DFT results

Compound	Symmetry	Theory	Electron band mass [mₑ]
AgAlO3SZn2	Cm, No. 8	DFT (r2SCAN)	0.24